Simulation summary

Q: What does WC give for Sr4Pb4S4Te3Se [R3m] (remark: doubtful: it includes the strain energy of another functional's geometry)?
A: The alloy formation enthalpy from the R3m parent compounds SrPbSSe and SrPbSTe is 8.971 meV atom⁻¹.

Task: estimate the MACE-MPA-0 (machine-learned potential) result for Pb2Sr2S2TeSe [Pm, No. 6].
Answer: alloy formation enthalpy from the R3m parent compounds SrPbSSe and SrPbSTe 12.43 meV atom⁻¹